First-principles data

Compound & Case & Functional & Remark & Result \\
\hline
gaseous Ti(NH2)(NMe2) & name: amido(dimethylamido)titanium & CCSD(T)//ωB97X-D3(BJ) & not checked against measurements; a structure keeps a stray imaginary mode & vertical ionisation energy (VIE) 6.10 eV; adiabatic ionization energy (AIE) 6.04 eV; EA_vert 0.37 eV \\
gaseous TiI3 & name: titanium triiodide & PBE0-D3(BJ)//ωB97X-D3(BJ) & - & vertical ionisation energy (VIE) 8.37 eV \\
gaseous BMe2(OMe) & name: methoxydimethylborane & CCSD(T)//ωB97X-D3(BJ) & not checked against measurements & vertical ionisation energy (VIE) 10.58 eV; adiabatic ionization energy (AIE) 9.71 eV \\
gaseous Ga(acac)2 & name: bis(acetylacetonato)gallium & r2SCAN-D4//ωB97X-D3(BJ) & not checked against measurements & vertical ionisation energy (VIE) 5.03 eV; adiabatic ionization energy (AIE) 4.72 eV; EA_vert 0.62 eV; adiabatic electron affinity (AEA) for forming the rearranged anion 1.58 eV; vertical detachment energy of the isomerized anion 3.38 eV \\
gaseous Al2Me6 & name: trimethylaluminium dimer & ωB97M-V//ωB97X-D3(BJ) & - & vertical ionisation energy (VIE) 9.61 eV; adiabatic ionization energy (AIE) 8.44 eV \\
gaseous BMe2(SMe) & name: (methanethiolato)dimethylborane & ωB97M-V//ωB97X-D3(BJ) & not checked against measurements & vertical ionisation energy (VIE) 9.39 eV; adiabatic ionization energy (AIE) 8.95 eV \\
gaseous OsH4 & name: osmium tetrahydride & PBE0-D3(BJ)//ωB97X-D3(BJ) & not checked against measurements & vertical ionisation energy (VIE) 9.12 eV; adiabatic ionization energy (AIE) 8.45 eV; EA_vert 0.59 eV; EA_adiab 1.09 eV; anion VDE 1.62 eV \\
gaseous GeCl4 & name: germanium tetrachloride & PBE0-D3(BJ)//ωB97X-D3(BJ) & - & vertical ionisation energy (VIE) 11.54 eV \\
gaseous Ru(OH) & name: hydroxoruthenium & CCSD(T)//ωB97X-D3(BJ) & not checked against measurements & vertical ionisation energy (VIE) 7.67 eV; adiabatic ionization energy (AIE) 7.59 eV \\
gaseous SiH3I & name: iodosilane & PBE0-D3(BJ)//ωB97X-D3(BJ) & - & vertical ionisation energy (VIE) 9.69 eV; adiabatic ionization energy (AIE) 9.46 eV \\
gaseous TiF4(SMe2) & name: (dimethyl sulfide)tetrafluorotitanium & r2SCAN-D4//ωB97X-D3(BJ) & not checked against measurements & vertical ionisation energy (VIE) 9.74 eV; adiabatic IE to a weakly bound cationic complex of fragments 8.71 eV; EA_vert 0.38 eV; EA_adiab 0.86 eV; anion VDE 1.56 eV \\
gaseous CF3Br & name: bromotrifluoromethane & CCSD(T)//ωB97X-D3(BJ) & - & vertical ionisation energy (VIE) 11.83 eV \\
gaseous BH(NHMe)2 & name: bis(methylamino)borane & PBE0-D3(BJ)//ωB97X-D3(BJ) & - & vertical ionisation energy (VIE) 8.24 eV \\
gaseous MoO2MeCl & name: chloro(methyl)dioxomolybdenum & ωB97M-V//ωB97X-D3(BJ) & not checked against measurements & vertical ionisation energy (VIE) 11.48 eV; AIE (cation rearranges) 9.28 eV; EA_vert 1.65 eV; EA_adiab 2.29 eV; anion VDE 2.77 eV \\
gaseous PBr3 & name: phosphorus tribromide & PBE0-D3(BJ)//ωB97X-D3(BJ) & - & vertical ionisation energy (VIE) 9.69 eV \\
gaseous TeI & name: tellurium monoiodide & B2GP-PLYP-D3(BJ)//ωB97X-D3(BJ) & not checked against measurements & vertical ionisation energy (VIE) 8.32 eV; adiabatic ionization energy (AIE) 8.35 eV; EA_adiab 2.30 eV \\
gaseous ZrCl3(NHMe) & name: trichloro(methylamido)zirconium & B2GP-PLYP-D3(BJ)//ωB97X-D3(BJ) & not checked against measurements & vertical ionisation energy (VIE) 9.75 eV; adiabatic ionization energy (AIE) 9.03 eV; EA_vert 0.36 eV; EA_adiab 0.91 eV; anion VDE 1.47 eV \\
gaseous SiF3I & name: trifluoroiodosilane & B2GP-PLYP-D3(BJ)//ωB97X-D3(BJ) & - & vertical ionisation energy (VIE) 10.72 eV; adiabatic ionization energy (AIE) 10.28 eV \\
gaseous Ir(C2H4) & name: (ethylene)iridium & PBE0-D3(BJ)//ωB97X-D3(BJ) & not checked against measurements & vertical ionisation energy (VIE) 7.48 eV; adiabatic ionization energy (AIE) 7.48 eV; EA_vert 0.58 eV \\
gaseous SnH2(py) & name: dihydrido(pyridine)tin & PBE0-D3(BJ)//ωB97X-D3(BJ) & not checked against measurements & vertical ionisation energy (VIE) 7.29 eV; adiabatic ionization energy (AIE) 6.76 eV; EA_vert 0.32 eV; EA_adiab 0.70 eV; anion VDE 0.94 eV \\
gaseous Fe(PF3)3 & name: tris(trifluorophosphine)iron & ωB97M-V//ωB97X-D3(BJ) & not checked against measurements & vertical ionisation energy (VIE) 8.23 eV; adiabatic ionization energy (AIE) 6.83 eV; EA_vert 1.53 eV \\
gaseous IrCp(chd) & name: (1,3-cyclohexadiene)(cyclopentadienyl)iridium & r2SCAN-D4//ωB97X-D3(BJ) & not checked against measurements & vertical ionisation energy (VIE) 7.08 eV; adiabatic ionization energy (AIE) 6.64 eV \\
gaseous AlMe2(NH3) & name: amminedimethylaluminium & PBE0-D3(BJ)//ωB97X-D3(BJ) & not checked against measurements & vertical ionisation energy (VIE) 5.91 eV; adiabatic ionization energy (AIE) 4.95 eV; EA_vert 0.09 eV; EA_adiab 0.21 eV; anion VDE 0.40 eV \\
gaseous WO2S & name: dioxosulfidotungsten & r2SCAN-D4//ωB97X-D3(BJ) & not checked against measurements & vertical ionisation energy (VIE) 9.77 eV; adiabatic ionization energy (AIE) 9.52 eV; EA_vert 3.33 eV; EA_adiab 3.54 eV; anion VDE 4.14 eV \\
gaseous LaF2 & name: lanthanum difluoride & PBE0-D3(BJ)//ωB97X-D3(BJ) & - & vertical ionisation energy (VIE) 5.87 eV; adiabatic ionization energy (AIE) 5.68 eV \\
gaseous Se(OMe)2 & name: dimethoxoselenium & r2SCAN-D4//ωB97X-D3(BJ) & not checked against measurements & vertical ionisation energy (VIE) 8.48 eV; adiabatic ionization energy (AIE) 8.03 eV; EA_adiab 1.01 eV; anion VDE 2.46 eV \\
gaseous Mo(CO)2 & name: dicarbonylmolybdenum & PBE0-D3(BJ)//ωB97X-D3(BJ) & a ground state's spin is unsure & vertical ionisation energy (VIE) 7.47 eV; adiabatic ionization energy (AIE) 7.08 eV \\
gaseous BH2(NMe2) & name: (dimethylamino)borane & ωB97M-V//ωB97X-D3(BJ) & - & vertical ionisation energy (VIE) 9.62 eV \\
gaseous Sn(dmamp) & name: (1-dimethylamino-2-methyl-2-propoxo)tin & PBE0-D3(BJ)//ωB97X-D3(BJ) & not checked against measurements & vertical ionisation energy (VIE) 5.46 eV; adiabatic ionization energy (AIE) 5.34 eV; adiabatic electron affinity (AEA) for forming the rearranged anion 0.47 eV; vertical detachment energy of the isomerized anion 1.14 eV \\
gaseous α-terpinene & name: 1-isopropyl-4-methyl-1,3-cyclohexadiene & PBE0-D3(BJ)//ωB97X-D3(BJ) & - & vertical ionisation energy (VIE) 7.40 eV; adiabatic ionization energy (AIE) 7.11 eV \\
gaseous SiO(OH) & name: hydroxooxosilicon & CCSD(T)//ωB97X-D3(BJ) & not checked against measurements & vertical ionisation energy (VIE) 10.07 eV; adiabatic ionization energy (AIE) 9.09 eV; EA_vert 2.24 eV; EA_adiab 2.60 eV; anion VDE 2.96 eV \\
gaseous MoCl4(OtBu) & name: (tert-butoxo)tetrachloromolybdenum & B2GP-PLYP-D3(BJ)//ωB97X-D3(BJ) & not checked against measurements & vertical ionisation energy (VIE) 8.25 eV; AIE (cation rearranges) 7.67 eV; EA_vert 2.20 eV; EA_adiab 3.21 eV; anion VDE 3.54 eV \\